Simulation summary

We ran DFT-r2SCAN on Zr3PdAu2Al3 (P-62m) and found that its DOS at the Fermi level is 0.31 per eV per atom. When Au₃CaSi₂ (C2/m) is calculated with DFT-r2SCAN, the DOS at the Fermi level is 0.34 per eV per atom. We ran DFT-r2SCAN on UPTe (I4/mmm) and found that its DOS at the Fermi level is 0.29 per eV per atom. We ran DFT-r2SCAN on SrCoCuGe2 (I-4m2) and found that its DOS at the Fermi level is 0.47 per eV per atom. When RhBa₂O₄ (I4/mmm) is calculated with DFT-r2SCAN, the DOS at the Fermi level is 0.40 per eV per atom. We ran DFT-r2SCAN on Rh₄Sr₂GeAs₃ (P4̄m2) and found that its DOS at the Fermi level is 0.49 per eV per atom. We ran DFT-r2SCAN on PrRh3B (Pm-3m) and found that its DOS at the Fermi level is 0.55 per eV per atom. When Ni₅Co₂V (Fmm2) is calculated with DFT-r2SCAN, the DOS at the Fermi level is 1.00 per eV per atom. When Zr₂ScP₂ (P4/mbm) is calculated with DFT-r2SCAN, the DOS at the Fermi level is 0.45 per eV per atom. We ran DFT-r2SCAN on AlCuOSe (P4/nmm) and found that its DOS at the Fermi level is 0.22 per eV per atom. When Ru₁₉Sm₅P₁₂ (P6̄2m) is calculated with DFT-r2SCAN, the DOS at the Fermi level is 0.44 per eV per atom. We ran DFT-r2SCAN on La2Ni4SnSb3 (P-4m2) and found that its DOS at the Fermi level is 0.53 per eV per atom. We ran DFT-r2SCAN on La3Ni2Ga (P21/c) and found that its DOS at the Fermi level is 0.95 per eV per atom. We ran DFT-r2SCAN on Y3FeC4 (Immm) and found that its DOS at the Fermi level is 0.28 per eV per atom. When GaCoY₃ (C2/m) is calculated with DFT-r2SCAN, the DOS at the Fermi level is 0.58 per eV per atom. When Cs3In2Br7 (I4/mmm) is calculated with r²SCAN+rVV10, the DOS at the Fermi level is 0.17 per eV per atom. When BaLaIrO6 (P312) is calculated with DFT-r2SCAN, the DOS at the Fermi level is 0.59 per eV per atom. We ran DFT-r2SCAN on In₂AgSc (P4/mmm) and found that its DOS at the Fermi level is 0.56 per eV per atom. We ran DFT-r2SCAN on GaAuY₂ (Amm2) and found that its DOS at the Fermi level is 0.58 per eV per atom. When Ag3Sc3AlSe8 (R-3m) is calculated with DFT-r2SCAN, the DOS at the Fermi level is 0.28 per eV per atom. When Pt₅La₂B (I4mm) is calculated with DFT-r2SCAN, the DOS at the Fermi level is 0.23 per eV per atom. We ran r²SCAN+rVV10 on BiAm₃ (P6₃/mmc) and found that its DOS at the Fermi level is 0.91 per eV per atom. We ran DFT-r2SCAN on Zn₂RhNi₂ (C2/m) and found that its DOS at the Fermi level is 0.71 per eV per atom. We ran DFT-r2SCAN on PdPt6Ge (Fmmm) and found that its DOS at the Fermi level is 1.17 per eV per atom. When Ni₂GdB₂C (I4/mmm) is calculated with DFT-r2SCAN, the DOS at the Fermi level is 0.41 per eV per atom. When ZrPt₂Ge (Cmcm) is calculated with DFT-r2SCAN, the DOS at the Fermi level is 0.42 per eV per atom. When BaScPd2 (P4/mmm) is calculated with DFT-r2SCAN, the DOS at the Fermi level is 0.46 per eV per atom. When Au₄MgSc₂La (R3̄m) is calculated with DFT-r2SCAN, the DOS at the Fermi level is 0.53 per eV per atom. We ran DFT-r2SCAN on IrRuBaGe₂ (I4̄m2) and found that its DOS at the Fermi level is 0.37 per eV per atom. We ran DFT-r2SCAN on Ag₂BaAs₂ (I4/mmm) and found that its DOS at the Fermi level is 0.31 per eV per atom. We ran DFT-r2SCAN on RuNi₄W (Cmmm) and found that its DOS at the Fermi level is 0.92 per eV per atom. When In₂Co₃Mg (P4/mmm) is calculated with DFT-r2SCAN, the DOS at the Fermi level is 0.39 per eV per atom.